formula & symmetry & system & method & remark & calculated band gap [eV] \\
\hline
tetragonal AgTmTe2 & - & - & HSEsol & 4f levels left out & 1.40 \\
Sr2BN2(N3) & C2/m & start: HSE06 & GW (G0W0@HSE06) & - & 4.74 \\
K3RbS2 & R3m, rhombohedral & - & GW (G0W0@r²SCAN) & - & 4.13 \\
MgAs2 & I4122, tetragonal & - & HSE06 hybrid DFT & - & 1.50 \\
LiGeN2 & Pna21, orthorhombic & - & HSE06 hybrid DFT & - & 0.86 \\
PtK2Br6 & R-3, rhombohedral & - & r²SCAN+rVV10 & - & 1.44 \\
Mn3BaO6 & C2/m, monoclinic & - & r2SCAN meta-GGA & - & 0.00 \\
BaNpN2 & P63/mmc & - & r2SCAN meta-GGA & - & 0.00 \\
HgCs2GeTe4 & I-42m, tetragonal & start: r²SCAN & GW (G0W0@r²SCAN) & - & 1.64 \\
InLu2Rb3O6 & C2/m, monoclinic & - & HSE06 hybrid DFT & - & 4.44 \\
AuAgF6 & P42/mcm, tetragonal & - & r²SCAN+rVV10 & - & 0.87 \\
Co2BO6C & P-1, triclinic & - & r2SCAN meta-GGA & - & 0.00 \\